Compound, Space group, System, Method, Remark, Result
a-Al₂O₃ (7.2 OH/nm²), -, "Mo(CO)6 adsorbed on a full inhibitor layer of butyltrihydroxysilane (bound by Si(nBu)(OH)3 + OH* → SiC4H11O3* + H2O; 3.6 per nm²), less one molecule per cell,, 1.11 nm² cell, gas at 10 Pa", transition-state theory on ωB97M-V//r2SCAN+rVV10, not checked against measurements; one patch of a glass that a learned potential made; the reference layer relaxed to a lower form; the slab has a lower form; with estimated vibrations, "log10 of the equilibrium fractional coverage by the intact molecule, ignoring reactions (250 °C) -5.6"
Pd ad-cluster of 2 atoms on Mo(110), -, "lowest form found, unreacted with the surface", r2SCAN+rVV10, this method missed its lab check; this method wrongly makes the bulk metal magnetic, energy per atom relative to the bulk metal -0.43 eV
ligand-exchange intermediate for Nb(CH₃O)₅(g) + AlH₃(g) → NbH(CH₃O)₄(g) + AlH₂(CH₃O)(g), -, "singlet, with both the old and the new bonds", r2SCAN-D4//ωB97X-D3(BJ), not checked against measurements, enthalpy at 298 K relative to the separated reactants -171.0 kJ/mol
gas-phase dissociative electron attachment e⁻ + PH2(SiMe3) → PH(SiMe3)⁻ + H, -, -, CCSD(T)//ωB97X-D3(BJ), not checked against measurements, thermochemical threshold energy at 0 K 1.74 eV
gaseous InCl(AsH3)⁻, -, "doublet, anion of: (arsine)chloroindium", ωB97X-D3(BJ), -, Hirshfeld charge on the In atom -0.42 e; Hirshfeld charge on the Cl atom -0.50 e; Hirshfeld charge on the arsine ligand -0.09 e; Hirshfeld spin population on the In atom 0.88; Hirshfeld spin population on the Cl atom 0.04; Hirshfeld spin population on the arsine ligand 0.08
Ru adatom on free-standing 1L 1H-WS₂ with a WS6 nanopore (one W and all six S bonded to it absent), -, -, r2SCAN+rVV10, this method missed its lab check; the empty opening is metastable, "binding energy (at its deepest site, against the free atom, positive if bound) 7.44 eV; energy relative to bulk Ru (at its deepest site) -0.77 eV; energy relative to an adatom on the pristine sheet (at its deepest site) -4.92 eV"
"tetragonal (P42/nmc) ZrO2 with Al on 6.25% of the cation sites, Y on 6.25% of the cation sites and compensating vacancies on 3.12% of the O sites", -, "stress-free, one quasi-random Zr28Al2Y2O62 cell", DFT-r2SCAN, "the same calculation in r2SCAN+rVV10 missed its lab check; the tetragonal cell is distorted, and is tetragonal only on average", mean static permittivity (at fixed strain) 33.8; lowest principal static permittivity (at fixed strain) 26.2; middle principal static permittivity (at fixed strain) 35.0; highest principal static permittivity (at fixed strain) 40.3
CHCHCHCHC(ads) → CHCCHCHC(ads) + H(ads) on the Ru(101̄1) surface, -, -, harmonic transition-state theory on optB88-vdW//rev-vdW-DF2, the same calculation in rev-vdW-DF2 missed its lab check on barriers; the saddle is mainly another motion than the bond's breaking, "log10 of the forward rate constant in s⁻¹ (200 °C) 4.9; log10 of the forward rate constant in s⁻¹ (300 °C) 6.3; log10 of the forward rate constant in s⁻¹ (400 °C) 7.3; log10 of the backward rate constant in s⁻¹ (300 °C, per site at unit coverages) 4.6"
amorphous In2O3, -, "In atom (bonded to 5 O at 2.08 to 2.22 Å), defect-free, quenched sample 4", r2SCAN with semicore states, "such values missed their lab check, which had only other elements; a learned potential made the glass", quadrupole coupling C_Q of ¹¹⁵In 208 MHz
"N–Rb pair (neutral atoms, isolated)", -, "lowest electronic state found, relative to the separate atoms", scalar-relativistic Hartree-Fock, not checked against measurements, interaction energy (1 Å apart) 46.68 eV; interaction energy (1.1 Å apart) 29.24 eV; interaction energy (1.2 Å apart) 19.10 eV; interaction energy (1.3 Å apart) 13.21 eV; interaction energy (1.4 Å apart) 9.735 eV; interaction energy (1.5 Å apart) 7.574 eV
gas-phase dissociation InH3(NH3)⁺ (in loosely held pieces) → InH3 + NH3⁺, -, -, ωB97M-V//ωB97X-D3(BJ), not checked against measurements, dissociation energy at 0 K 2.84 eV
SiClF₃* → SiF₃* + Cl* on the Si-terminated Mo₅Si₃(110) surface, -, -, r2SCAN+rVV10//rev-vdW-DF2, the same calculation in rev-vdW-DF2 missed its lab check, activation barrier from the adsorbed reactant 0.56 eV; energy of the transition state relative to the gas-phase reactant 0.25 eV
CdSe, F-43m, "inclusion of four hexagonally stacked layers on (111), both faces together", PBEsol on r2SCAN geometries, -, step in an electron's potential energy across the fault (going towards the cation face) 0.088 eV
reaction InCl₃(NH₃)(g) + e⁻ → InCl₃⁻(g) + NH₃(g), -, -, CCSD(T)//ωB97X-D3(BJ), not checked against measurements, thermochemical threshold energy at 0 K -1.17 eV
monoclinic HfO₂, -, "carbon-strontium pair (C_{O}–Sr_{Hf}), charge +4, at a 3-fold site of O, C1 symmetry, atom: the defect's C, with 3 O and 1 Hf as neighbours", DFT-r2SCAN, -, "on-site force constant (stiffest axis, with all other atoms held) 75.0 eV/Å²; on-site force constant (middle axis, with all other atoms held) 66.3 eV/Å²; on-site force constant (softest axis, with all other atoms held) 25.1 eV/Å²"
threefold-coordinated Si atom (O_3≡Si•) near the interface of SiO₂ on Si(001) (model 3), -, "3.6 Å into the amorphous SiO2 from interface 2, total charge 0, reaction: Si-H + HF → Si-F + H2", r2SCAN+rVV10, "one path at one site in one model; more than one step, with one saddle converged; not checked against measurements", energy of the transition state relative to the neutral passivated site alone and HF in the gas 1.02 eV